Simulation summary

A neutral native Sr interstitial in ordered Sr2NBr0.5I0.5 (R-3m) (32-atom simulation cell) was studied in r²SCAN+D4, where its net spin magnetization integrated over the cell equals 2 Bohr magnetons and its highest spin magnetic moment among all atomic sites equals 0.200 Bohr magnetons.
Within HLE16, neutral Li at an interstitial site in TlGeSbBr6 (P312) (27-atom simulation cell) is found to have a net spin magnetization integrated over the cell of 1.001 Bohr magnetons and a highest spin magnetic moment among all atomic sites of 0.161 Bohr magnetons.
Within HSE06, a Co atom occupying a Zn lattice site in sphalerite ZnTe (1/27 substitution) is found to have a net spin magnetization integrated over the cell of 3 Bohr magnetons and a highest spin magnetic moment among all atomic sites of 2.479 Bohr magnetons.
As substituting for C in Sc4C3 (I-43d) (1 in 12) was studied in TASK (remark: doubtful), where its net spin magnetization integrated over the cell equals 0.407 Bohr magnetons and its highest spin magnetic moment among all atomic sites equals 0.043 Bohr magnetons.
Within PBEsol, a neutral vacant Ga site (site 1 of 3) in InGa3Al3N7 (R3m) (42-atom simulation cell) (remark: doubtful: the moment doesn't fit the electron count, so bands are partly filled on this k-mesh) is found to have a net spin magnetization integrated over the cell of 2.817 Bohr magnetons and a highest spin magnetic moment among all atomic sites of 0.520 Bohr magnetons.
An As atom occupying a Se lattice site (site 4 of 4) in LaSe2 (Pma2) (1/16 substitution) was studied in LDA (remark: doubtful), where its net spin magnetization integrated over the cell equals 0.000 Bohr magnetons and its highest spin magnetic moment among all atomic sites equals 0.000 Bohr magnetons.
Within r²SCAN, an Er atom occupying a Ti lattice site in TiGeO4 (P2/c) (1/4 substitution) is found to have a net spin magnetization integrated over the cell of 4 Bohr magnetons and a highest spin magnetic moment among all atomic sites of 3.163 Bohr magnetons.
A neutral Ca antisite on the Sb site in Ca2BiSbO6 (R3) (40-atom simulation cell) was studied in r²SCAN, where its net spin magnetization integrated over the cell equals 3 Bohr magnetons and its highest spin magnetic moment among all atomic sites equals 0.318 Bohr magnetons.
Co substituting for B in BN (F-43m) (1 in 27) was studied in PBEsol, where its net spin magnetization integrated over the cell equals 2 Bohr magnetons and its highest spin magnetic moment among all atomic sites equals 1.244 Bohr magnetons.
Within r²SCAN, a vanadium atom occupying a Cr lattice site in Cu2CoCrO4 (C2/m) (1/4 substitution) is found to have a net spin magnetization integrated over the cell of 1 Bohr magnetons and a highest spin magnetic moment among all atomic sites of 2.492 Bohr magnetons.
Within optB86b-vdW, a neutral Si vacancy (next to 1 Ge and 3 Si) in GeSi3 (Pmm2) (32-atom cell) (remark: doubtful) is found to have a net spin magnetization integrated over the cell of 0.477 Bohr magnetons and a highest spin magnetic moment among all atomic sites of 0.128 Bohr magnetons.
A Mo atom occupying a Se lattice site (site 1 of 2) in epsilon-InSe (P-6m2) (1/16 substitution) was studied in optB88-vdW+U, where its net spin magnetization integrated over the cell equals 4 Bohr magnetons and its highest spin magnetic moment among all atomic sites equals 3.052 Bohr magnetons.
Within LMBJ, a H atom occupying an O lattice site (site 1 of 3) in SO3 (P21/c) (1/24 substitution) is found to have a net spin magnetization integrated over the cell of 1 Bohr magnetons and a highest spin magnetic moment among all atomic sites of 0.248 Bohr magnetons.
Within vdW-DF-C09, Ta substituting for Al in monoclinic AlNbO4 (C2/m) (1 in 6) is found to have a net spin magnetization integrated over the cell of 1.995 Bohr magnetons and a highest spin magnetic moment among all atomic sites of 0.543 Bohr magnetons.
Within r²SCAN, a neutral In vacancy (site 1 of 2) in In2Ga2Al3Sb7 (P1) (28-atom cell) (remark: doubtful: the moment doesn't fit the electron count, so bands are partly filled on this k-mesh) is found to have a net spin magnetization integrated over the cell of 0.509 Bohr magnetons and a highest spin magnetic moment among all atomic sites of 0.192 Bohr magnetons.
Within r²SCAN, a Mo atom occupying a Hg lattice site in stannite Cu2HgSiTe4 (1/4 substitution) (remark: doubtful: the moment doesn't fit the electron count, so bands are partly filled on this k-mesh) is found to have a net spin magnetization integrated over the cell of 1.852 Bohr magnetons and a highest spin magnetic moment among all atomic sites of 1.433 Bohr magnetons.
Within PBEsol, a neutral Tl vacancy in Tl3BO3 (P63/m) (28-atom cell) (remark: doubtful) is found to have a net spin magnetization integrated over the cell of 0.235 Bohr magnetons and a highest spin magnetic moment among all atomic sites of 0.014 Bohr magnetons.
S substituting for P (next to 1 Al and 3 In) in InAl3P2As2 (P3m1) (1 in 18) was studied in HSE06 (remark: doubtful), where its net spin magnetization integrated over the cell equals 1 Bohr magnetons.
A neutral C antisite on the Cl site in RbNiC2N2Cl (I4/mmm) (28-atom simulation cell) was studied in r²SCAN+rVV10, where its net spin magnetization integrated over the cell equals 3 Bohr magnetons and its highest spin magnetic moment among all atomic sites equals 1.633 Bohr magnetons.
A neutral Ta vacancy (8-fold site) in Ta4Mn5Al (P4/mmm) (40-atom cell) was studied in SOGGA (remark: doubtful: the result may owe much to the strain of another method's geometry), where its net spin magnetization integrated over the cell equals 11.3 Bohr magnetons and its highest spin magnetic moment among all atomic sites equals 1.563 Bohr magnetons.
A Mg atom occupying a Mo lattice site (site 1 of 2) in α-NiMoO4 (1/4 substitution) was studied in r²SCAN, where its net spin magnetization integrated over the cell equals 6 Bohr magnetons and its highest spin magnetic moment among all atomic sites equals 1.629 Bohr magnetons.
Within r²SCAN+rVV10, a neutral vacant Bi site in NiBiAsO5 (P-1) (32-atom simulation cell) is found to have a net spin magnetization integrated over the cell of 7 Bohr magnetons and a highest spin magnetic moment among all atomic sites of 1.820 Bohr magnetons.
A neutral Cs vacancy in cubic CsCdCl3 (Pm-3m) (40-atom cell) was studied in PBEsol (remark: doubtful), where its net spin magnetization integrated over the cell equals 0.996 Bohr magnetons.
La substituting for Ba in BaO (P42/mnm) (1 in 16) was studied in PBEsol (remark: doubtful), where its net spin magnetization integrated over the cell equals 0.250 Bohr magnetons and its highest spin magnetic moment among all atomic sites equals 0.005 Bohr magnetons.
Within r²SCAN+rVV10, a Si atom occupying a P lattice site (site 2 of 2) in Al7P2As3Sb2 (R3m) (1/8 substitution) (remark: doubtful: the moment doesn't fit the electron count, so bands are partly filled on this k-mesh) is found to have a net spin magnetization integrated over the cell of 0.556 Bohr magnetons and a highest spin magnetic moment among all atomic sites of 0.050 Bohr magnetons.
A Ba atom occupying a Ti lattice site in ilmenite NiTiO3 (1/8 substitution) was studied in r²SCAN (remark: not the ground state), where its net spin magnetization integrated over the cell equals 14 Bohr magnetons and its highest spin magnetic moment among all atomic sites equals 1.652 Bohr magnetons.
Within PBEsol+D3(BJ), a C atom occupying a N lattice site in Ga3AlN3P (R3m) (1/12 substitution) (remark: doubtful: the moment doesn't fit the electron count, so bands are partly filled on this k-mesh) is found to have a net spin magnetization integrated over the cell of 0.742 Bohr magnetons and a highest spin magnetic moment among all atomic sites of 0.246 Bohr magnetons.
Within WC, a neutral Ni antisite on the Sc site in ScNiF5 (C2/c) (28-atom simulation cell) (remark: not the ground state) is found to have a net spin magnetization integrated over the cell of 11 Bohr magnetons and a highest spin magnetic moment among all atomic sites of 1.837 Bohr magnetons.
S substituting for P (site 5 of 5) in Ba2P7I (P21/m) (1 in 28) was studied in AM05, where its net spin magnetization integrated over the cell equals 1 Bohr magnetons and its highest spin magnetic moment among all atomic sites equals 0.316 Bohr magnetons.
Within PBEsol, In substituting for Zr in Na2ZrTeO6 (R-3) (1 in 4) (remark: doubtful: the moment doesn't fit the electron count, so bands are partly filled on this k-mesh) is found to have a net spin magnetization integrated over the cell of 0.839 Bohr magnetons and a highest spin magnetic moment among all atomic sites of 0.054 Bohr magnetons.
A neutral vacant Br site (site 1 of 2) in NaAg2SbBr6 (R3) (30-atom simulation cell) was studied in PBEsol+SOC, where its net spin magnetization integrated over the cell equals 0.997 Bohr magnetons, its highest spin magnetic moment among all atomic sites equals 0.326 Bohr magnetons and its maximum absolute local orbital moment equals 0.038 Bohr magnetons.
Within r²SCAN, a neutral Sb antisite on the Al site (site 7 of 7) in Al7As2Sb5 (P1) (42-atom simulation cell) (remark: doubtful) is found to have a net spin magnetization integrated over the cell of 0.220 Bohr magnetons and a highest spin magnetic moment among all atomic sites of 0.038 Bohr magnetons.